First-principles data

Crystal	Symmetry	System	Method	Remark	Result
Si2N2O (disilicon dinitride oxide)	Cmc2_1	O_N–N_O, in its lowest form at each charge	HSE06	not checked against measurements	Fermi level above E_V at which the stable charge state changes between 0 and -2, for a hydrostatic volume change of -1.5% 5.015 eV; Fermi level above E_V at which the stable charge state changes between 0 and -2, for a hydrostatic volume change of +1.5% 4.993 eV; (0/-2) charge transition level above the VBM at -2% biaxial strain in the (001) plane 4.953 eV; (0/-2) charge transition level above the VBM at +2% biaxial strain in the (001) plane 5.136 eV; (0/-2) charge transition level above the VBM at -1% strain under uniaxial stress along [100] 4.937 eV; (0/-2) charge transition level above the VBM at +1% strain under uniaxial stress along [100] 5.050 eV
amorphous InZnO_x (In/Zn = 1/3)	-	O atom (bonded to 3 In and 1 Zn; to 2 In and 2 Zn without the defect; 3.14 Å from the defect) at an O vacancy (charge 0; the missing O was bonded to 3 In and 1 Zn; nearest metals In at 1.8 Å, In at 2.0 Å, Zn at 2.5 Å, In at 2.7 Å and In at 3.5 Å)	LAK on r2SCAN geometries	such values missed their lab check; a learned potential made the glass; it may ionize in a larger cell	oxygen-17 quadrupolar coupling C_Q 2.12 MHz
corundum (alumina)	-	Zr_Al–C_Al, charge -1, spin 1/2, about C1 symmetry, nucleus: O with 3 Al at 1.77 to 1.88 Å, 2.45 Å from the atom with the most spin	r2SCAN on HSE06 geometries	this charge is never the stable one; in a test radical the isotropic part was over 25% off the all-electron value	¹⁷O isotropic hyperfine coupling constant -25.4 MHz; anisotropic ¹⁷O hyperfine coupling constant b (A∥ = a + 2b) -5.19 MHz
initially bare Al(111), then modified (added Cl: 10.9 per nm²)	-	recoil ejection of AlCl2 from the surface, kick along the outward normal to the group AlCl2 as a whole, which has 2 Al-Cl bonds to the surface and whose Al lies 1.96 Å below the highest atom, 0.83 nm² cell at 0 K	r2SCAN	-	mean length of its Al-Cl bonds to the surface before the kick 2.21 Å; mean internal Al-Cl bond length of the group before the kick 2.09 Å; sum of Bader charges over the group's atoms prior to recoil 0.78 e; q_Bader of the kicked Al (before the kick) 2.37 e; mean Bader charge ⟨q_Cl⟩ of its bonding partners before the recoil -0.84 e
Cu (copper)	Fm-3m	Be dissolved	PBEsol on r2SCAN geometries	the same calculation in r2SCAN missed its lab check on differences between solutes	equilibrium vacancy-mechanism diffusion activation energy Q, measured from its lowest-energy site 1.87 eV
anatase TiO2(001) following replacement of oxygen by chlorine on the bare surface, 7.0 O/nm² removed and 2 Cl added per O	-	reaction O(surface) + Cl2(g) → 2 Cl(surface) + 1/2 O2(g), 1.28 nm² cell	HSE06//r2SCAN+rVV10	not checked against measurements; a rebuilt layer, which a real surface needn't reach; the starting surface has a lower form	ΔE_r averaged over coverage from 0 to this value -0.12 eV
4H-silicon carbide	-	S_C–Mg_Si, 4H polytype, charge 0, on the Si site with 4 C at 1.88 to 1.89 Å and the C site with 4 Si at 1.89 Å, atom: C with 3 Si at 1.81 to 1.83 Å and 1 Mg at 2.03 Å, 2.0 Å from the defect	PBEsol ΔSCF on r2SCAN geometries	such values missed their lab check	C 1s BE shift referenced to the same crystallographic site in the pristine host -1.21 eV; C 1s core-level binding energy shift relative to the average over C sites in the perfect crystal -1.24 eV
CF2 adsorbed on bare WC(0001), ending in W	-	coverage 1.14 per nm², intact	r2SCAN+rVV10	at best metastable, as a reacted form is lower in r2SCAN+rVV10	adsorbate charge state from Bader charge analysis (net charge, electron gain negative) -1.04 e; adsorption-induced work function change 0.08 eV
AlOs	Pm-3m	Ta dissolved, rich limits set by the pure elements or spontaneous vacancies, ignoring other compounds	RPBE on r2SCAN geometries	the same calculation in r2SCAN missed its lab check	activation energy for Al-vacancy-mediated diffusion at equilibrium under Os-rich conditions, referenced to the most stable site 6.71 eV; equilibrium activation energy for diffusion by the Al vacancy mechanism, relative to its most stable site (Al-rich limit) 7.44 eV
ferroelectric orthorhombic hafnium oxide	-	Sr_Hf–N_O, in its lowest form at each charge	HSE06	not checked against measurements	defect relaxation volume for q = 0 16.3 Å3
reaction 1/4 ZrSi2(s) + SiH3Cl(g) → 3/2 Si(s) + 1/4 ZrCl4(g) + 3/2 H2(g)	-	-	rev-vdW-DF2	this method missed its lab check, putting depositions too far uphill	ZPE-uncorrected reaction energy (electronic energies only) -0.36 eV; Gibbs free energy of reaction at 200 °C and 1 bar partial pressure of each gas -0.72 eV; Gibbs free energy of reaction at 300 °C and 1 bar partial pressure of each gas -0.78 eV; Gibbs free energy of reaction at 400 °C and 1 bar partial pressure of each gas -0.85 eV
solid Pt(C10H5F7NO)2 (C10H5F7NO has SMILES [O-]C(=Cc1ccccn1)C(F)(F)C(F)(F)C(F)(F)F)	-	molecular crystal, space group P21/c, 2 formula units per primitive cell, hypothetical packing copied from the Pd analogue	rev-vdW-DF2	-	lowest Γ-point optical phonon wavenumber 17 1/cm
amorphous In-Ga-Zn-O (In:Ga:Zn = 3:2:1)	-	In atom (with a share of the trapped electrons; neighbours O at 2.12, 2.20, 2.21 and 2.34 Å; nearest metal Ga at 2.69 Å; 4.77 Å from the defect) at interstitial H (charge -1; as a hydroxyl; nearest metals Ga at 2.3 Å, In at 2.5 Å, Ga at 2.5 Å, In at 2.6 Å and In at 2.9 Å)	r2SCAN	such values missed their lab check, which had only other elements; a learned potential made the glass; metals trap two of the electrons, and in HSE06 such forms are almost never as stable as charge +1; includes a lasting rearrangement of the glass; the sign means little, as η is near 1	¹¹⁵In NQCC (C_Q) 196 MHz; quadrupole asymmetry parameter η 0.86
Mo2N	I41/amd	free-standing 0.48 nm diameter [110] nanowire, 9 atoms per repeat, as Mo6N3	RPBE on rescaled r2SCAN geometries	this method missed its lab check on elements' work functions; partly reconstructed from the ideal cut	work function Φ 3.69 eV
glassy InGaZnO4	-	reaction Zn-O + HBr → Zn-Br + H-O of one molecule with one Zn-O bond, at one 1.97 Å bond picked as typical, with the attacked Zn bonded to 4 O, and the leaving O to 1 Zn, 1 Ga and 2 In at angles of 104°, 106° and 112° to the bond	r2SCAN+rVV10	a learned potential made the glass; the molecule falls apart with no barrier	computed E_g(Γ) of the product cell 1.46 eV
O(2×2)/Ru(0001) surface with hcp-site O at 1/4 ML coverage	-	C atom (in C8H20N2Si; bonded to 3 H and C; one of 4 alike) of reacted SiH2(NEt2)2 (split into C8H20N2Si (on O and Ru) and 2 × H (on Ru)), coverage 0.57 per nm²	PBEsol ΔSCF on r2SCAN+rVV10 geometries	its lab check passed, but had no case like this; other products may be lower	C 1s core-level binding energy relative to E_F (calibrated against one experimental peak) 284.77 eV
α-cristobalite SiO2(101) at a hydroxyl coverage of 4.9 nm⁻² (one OH per silanol Si)	-	reaction La-O-H* + SiH(NMe2)3 → La-O-SiH(NMe2)2* + HNMe2 (next cycle's ligand exchange; following O-H* + LaCp3 → O-La(C5H5)2* + CpH and then O-La(C5H5)2* + H2O → O-La(C5H5)(OH)* + CpH and then O-La(C5H5)(OH)* + H2O → O-La(OH)2* + CpH; the grafted La is bonded to two O and two OH of the surface), 1.63 nm² cell	rev-vdW-DF2//r2SCAN+rVV10	not checked against measurements; the reference surface relaxed to a lower form; the starting fragment isn't quite the equation's	adsorption energy prior to reaction (negative values indicate binding) -1.34 eV; overall reaction energy ΔE (isolated reactants → isolated products) -0.87 eV
single Mn adatom on 3% biaxially tensile-strained Au(111)	-	-	transition-state theory on RPBE with r2SCAN+rVV10's prefactor	not checked against measurements; the prefactor is assumed, and may be tenfold off; only a scale, as the barrier is under 3 kT	per-path rate constant for adatom exchange with a surface atom at 25 °C 5.8e+11 s⁻¹; per-path rate constant for adatom exchange with a surface atom at 100 °C 8.1e+11 s⁻¹; per-path rate constant for adatom exchange with a surface atom at 250 °C 1.2e+12 s⁻¹; per-path rate constant for adatom exchange with a surface atom at 400 °C 1.5e+12 s⁻¹
amorphous In-Ga-Zn oxide (In:Ga:Zn = 1:4:1)	-	O atom (bonded to 2 Ga and 1 Zn; 3.97 Å from the defect) at interstitial H (charge +1; as a hydroxyl; nearest metals Ga at 2.3 Å, Zn at 2.4 Å, Zn at 2.4 Å, Ga at 2.7 Å and Ga at 3.0 Å)	HSE06 on r2SCAN geometries	such values missed their lab check; a learned potential made the glass; the sign means little, as η is near 1	oxygen-17 quadrupolar coupling C_Q 3.65 MHz
initially bare Ge(100), with buckled dimers (p(2×2)), then modified (added Cl: 12.5 per nm²)	-	recoil ejection of Cl from the surface, kick along the outward normal to the Cl atom, which has 1 Cl-Ge bond to the surface and is outermost, 1.28 nm² cell at 0 K	r2SCAN molecular dynamics	not checked against measurements	outward E_kin of Cl after escape (estimate for 4.793 eV recoil) 0.41 eV; outward E_kin of Cl after escape (estimate for 5.278 eV recoil) 1.07 eV
beta-silicon nitride	P6_3/m	Hf_Si–Ge_Si, net spin 1 μB at charge -1 and 0 μB at charge -2, in a metastable form at charge -1	HSE06	it has rearranged away from the named sites; one charge is never the lowest (negative U); such values missed their lab check	Franck–Condon energy E_FC in final charge state -1, from the ground-state geometry of initial charge state -2 1.44 eV; Franck–Condon energy E_FC in final charge state -2, from the ground-state geometry of initial charge state -1 1.36 eV
clean AlN(10-10)	-	ordered monolayer of the alcohol C8H18O (R-OH → RO* + H*, R = octyl, H* on a surface anion), 4.32 molecules per nm², 2 per cell	rev-vdW-DF2	this kind of calculation missed its lab check	monolayer thickness (top atom of the uncoated surface to top atom of the molecules, excluding H) 9.0 Å
gas-phase ion-pair formation e⁻ + SiCl3(hfac) → SiCl2(hfac)⁺ + Cl⁻ + e⁻	-	hfac: hexafluoroacetylacetonato	B2GP-PLYP-D3(BJ)//ωB97X-D3(BJ)	not checked against measurements	thermochemical threshold at 0 K 6.56 eV
amorphous In2O3	-	O atom (neighbours In at 2.07 Å (which has 4 O), In at 2.11 Å (5 O), In at 2.14 Å (5 O); 2.1 Å from the defect) at an O vacancy (charge +2; the missing O was bonded to 4 In; nearest metals In at 2.2 Å, In at 2.6 Å, In at 2.7 Å, In at 2.8 Å and In at 3.6 Å)	r2SCAN	not checked against measurements; a learned potential made the glass; includes a lasting rearrangement of the glass; without the cell's charged background, about 0.2 eV higher per unit of positive charge; with the core hole its sign may differ	initial-state O 1s core-level binding energy shift relative to the O average in the defect-free film 0.56 eV; initial-state oxygen 1s core-electron binding energy minus that of the same atom without the defect 0.74 eV